{"compound": "Pd2Se3", "space_group": "R-3m", "method": "LDA", "remark": "doubtful: it includes the strain energy of another functional's geometry", "energy of formation [eV per atom]": -0.3}
{"compound": "PbHf5C3Ge3", "space_group": "P3m1", "method": "PET-MAD-S 1.6 (machine-learned potential)", "energy of formation [eV per atom]": -0.1}
{"compound": "Ga4AlN2As3", "space_group": "Imm2", "method": "PET-MAD-S 1.6 (machine-learned potential)", "energy of formation [eV per atom]": -0.4}
{"compound": "Ag2Zn3Tl3", "space_group": "R32", "method": "OFR2", "energy of formation [eV per atom]": 0.2}